Computed values

bare buckled-dimer Si(100)-p(2×2) surface, band of the antisymmetric deformation of CH3 bonded to Si (mixed with the umbrella of CH3 bonded to N; 6 modes per cell) at the reacting site after the step SiMe3(NMe2) → SiMe3* + NMe2*, slab model with a cell area of 1.2 nm²
functional: r2SCAN+rVV10
remark: not checked against measurements; this method's intensities are noisy on Si and Ge, and weak ones by twofold or more; the product may have lower forms
absolute IR intensity A per cell (E-field perpendicular to the surface): 4.6 km/mol

hydroxylated (101) face of α-cristobalite SiO2 with 4.9 OH nm⁻² present as single silanols, band of the skeletal bend at C bonded to three C and N (mixed with the skeletal bend at Mo bonded to three N and O; rock of CH3 bonded to C; the 2nd highest in wavenumber of 3 such; one mode per cell) at the reacting site after the step O-H* + Mo(NtBu)2(NMe2)2 → O-Mo(NtBu)2(NMe2)* + HNMe2, slab model with a cell area of 1.6 nm²
functional: DFT-PBEsol
remark: not checked against measurements; the product may have lower forms
absolute IR intensity A per cell (E-field perpendicular to the surface): 1.0 km/mol

β-Si3N4(0001) with surface densities of 6.0 nm⁻² for NH2 and 6.0 nm⁻² for NH, band of the rock of NH2 bonded to Mo (one mode per cell) at the reacting site after the step N-MoCl4* + NH3 → N-MoCl3(NH2)* + HCl (earlier: MoCl5 binds at N-H and loses Cl as HCl; one surface proton had also moved), slab model with a cell area of 1.5 nm²
functional: r2SCAN+rVV10
remark: not checked against measurements; the product may have lower forms
absolute IR intensity A per cell (E-field perpendicular to the surface): 0.0 km/mol